Calculated properties

compound	system	method	remark	mean W-H bond length between added atoms and the substrate [Å]
bcc W(100) slab with one H adsorbate atom per surface supercell	surface cell area 161 Å²	r²SCAN	the bare face reconstructs in this cell	1.91